1. ScInN2 (R-3m), neutral In vacancy, under +2% of biaxial strain in the (0001) plane ({111} on the underlying cubic axes), 28-atom cell: DFT-PBE average outward displacement of the defect's nearest neighbors 0.148 Å, maximum displacement of a host atom from its unrelaxed position 0.150 Å
2. La3Pt3Bi4 (I-43d), neutral vacancy on the platinum sublattice, 40-atom cell: DFT-r2SCAN average outward displacement of the defect's nearest neighbors -0.055 Å, maximum displacement of a host atom from its unrelaxed position 0.079 Å
3. ordered Hf0.5Zr0.5O2 (Pc), neutral vacancy on the zirconium sublattice, 24-atom cell: DFT-PBEsol average outward displacement of the defect's nearest neighbors 0.243 Å, maximum displacement of a host atom from its unrelaxed position 0.855 Å
4. KI (Fm-3m), neutral vacancy on the potassium sublattice, 32-atom cell: DFT-PBEsol average outward displacement of the defect's nearest neighbors 0.066 Å, maximum displacement of a host atom from its unrelaxed position 0.066 Å
5. NaPt3B (P6/mmm), neutral vacancy on the sodium sublattice (14-fold site), 30-atom cell: DFT-r2SCAN average outward displacement of the defect's nearest neighbors -0.051 Å, maximum displacement of a host atom from its unrelaxed position 0.439 Å
6. NbVN2 (Pmm2), neutral vacancy on the nitrogen sublattice (next to 2 Nb and 4 V), 32-atom cell: DFT-PBE average outward displacement of the defect's nearest neighbors 0.035 Å, maximum displacement of a host atom from its unrelaxed position 0.062 Å
7. ordered Sn0.75Ge0.25O2 (C2/m), neutral vacancy on the oxygen sublattice (site 1 of 3), 36-atom cell: DFT-PBE average outward displacement of the defect's nearest neighbors 0.028 Å, maximum displacement of a host atom from its unrelaxed position 0.333 Å
8. NaLiNb2O6 (R3), neutral sodium on the lithium site, 40-atom cell: DFT-PBEsol average outward displacement of the defect's nearest neighbors 0.076 Å, maximum displacement of a host atom from its unrelaxed position 0.133 Å